With r²SCAN, we obtain for the (100) surface plane of cubic MgNi₃C in #221 a surface energy of 1.7 J/m^2.

Calculations on the (10-11) surface plane of 1H-CaAlSi with r²SCAN yield a surface energy of 0.8 J/m^2.

With PBE, we obtain for the (10-10) surface of RhB in P63/mmc a surface energy of 2.4 J/m^2.

Calculations on the (100) surface plane of cubic RbPt₂ in #227 with PBE yield a surface energy of 0.6 J/m^2.

With r²SCAN, we obtain for the (101) surface plane of tetragonal SrRhGe₃ in #107 a surface energy of 1.0 J/m^2.

Calculations on the (001) surface of BaPbTi2O6 in Amm2 with r2SCAN+rVV10 (remark: may be polar) yield a surface energy of 1.2 J/m^2.

Calculations on the (0001) surface plane of hexagonal Hf₄CS in #187 with r²SCAN yield a surface energy of 1.5 J/m^2.

Calculations on the (001) surface of BaY3In4 in P4/mmm (another cut) with PBE yield a surface energy of 0.7 J/m^2.

With r²SCAN, we obtain for the (001) surface plane of monoclinic ReP₂ in #12 a surface energy of 1.2 J/m^2.

With r²SCAN, we obtain for the (01-12) surface plane of rhombohedral Li₂Al₃SbO₈ in #166 a surface energy of 1.4 J/m^2.

With r2SCAN+rVV10, we obtain for the (101) surface of Ba3PdO in Pnma a surface energy of 0.6 J/m^2.

Calculations on the (11-20) surface plane of hexagonal RbPd₅ in #191 with PBE yield a surface energy of 0.8 J/m^2.

Calculations on the (112) surface of ZrGa2Al in I-4m2 with r²SCAN yield a surface energy of 1.4 J/m^2.

With r²SCAN, we obtain for the (101) surface of CaGaSi in I41md a surface energy of 0.8 J/m^2.

Calculations on the (120) surface of BaBeS2 in P21/c with r2SCAN+rVV10 yield a surface energy of 0.6 J/m^2.

With r2SCAN+rVV10, we obtain for the (103) surface of PbAuSe3 in I4/mcm a surface energy of 0.5 J/m^2.

Calculations on the (110) surface of MnAl12 in Im-3 with r²SCAN yield a surface energy of 1.2 J/m^2.

Calculations on the (310) surface of BaGa2SiTe6 in I222 with r2SCAN+rVV10 yield a surface energy of 0.3 J/m^2.

Calculations on the (110) surface plane of cubic Sc₃SnB in #221 with r2SCAN+rVV10 yield a surface energy of 1.8 J/m^2.

Calculations on the (10-14) surface plane of rhombohedral SrRuS₂ in #166 with r²SCAN yield a surface energy of 0.6 J/m^2.

Calculations on the (10-13) surface plane of hexagonal AcPdGe in #187 with r²SCAN yield a surface energy of 0.9 J/m^2.

Calculations on the (100) surface plane of cubic LiAl in #221 with r2SCAN+rVV10 yield a surface energy of 1.0 J/m^2.

With PBE, we obtain for the (111) surface plane of orthorhombic La₂Ni₂In in #65 (spin-restricted) a surface energy of 0.8 J/m^2.

Calculations on the (01-18) surface plane of rhombohedral NaZr₃P₄ in #166 with r²SCAN yield a surface energy of 0.7 J/m^2.

Calculations on the (11-22) surface of Na3TaBr2F6 in P-3 with r2SCAN+rVV10 (remark: perhaps lowered by a distortion) yield a surface energy of 0.3 J/m^2.

With r2SCAN+rVV10, we obtain for the (100) surface plane of monoclinic HfSeS in #10 a surface energy of 0.4 J/m^2.

Calculations on the (001) surface plane of tetragonal BaSc₄Au₃Sb in #129 with r²SCAN yield a surface energy of 0.2 J/m^2.

Calculations on the (0001) surface of Ca2Th3 in P-3m1 with r2SCAN+rVV10 yield a surface energy of 0.6 J/m^2.

Calculations on the (101) surface plane of tetragonal CaPd₂Ge₂ in #139 with r2SCAN+rVV10 yield a surface energy of 1.3 J/m^2.

With r2SCAN+rVV10, we obtain for the (10-13) surface plane of hexagonal SrAgAs in #194 a surface energy of 1.0 J/m^2.

Calculations on the (001) surface plane of orthorhombic ZrAsTe in #71 with r2SCAN+rVV10 yield a surface energy of 0.7 J/m^2.

Calculations on the (21-31) surface plane of β-V₂N with r²SCAN yield a surface energy of 2.9 J/m^2.